Crystal; System; Theory; Remark; Result
a free-standing (010) film of 6 cation layers cut from polar orthorhombic (Pca21) HfO2; polar axis c, with 1 HF taken up on each face per 26 Å² cell; HSE06 on r2SCAN+rVV10 geometries; "not checked against measurements; sensitive to the arrangement of H"; "absolute electrostatic potential energy difference between the vacuum regions on either side of the slab 0.00 eV; IP − IP_bare (each from the bulk valence band edge and averaged over both faces) 0.51 eV"
unsupported (111) nanosheet comprising 5 cationic layers of m-ZrO2 (P21/c); with 3 HCl taken up on each face per 49 Å² cell; r2SCAN on r2SCAN+rVV10 geometries; "not checked against measurements; sensitive to the arrangement of H"; absolute electrostatic potential energy difference between the vacuum regions on either side of the slab 0.00 eV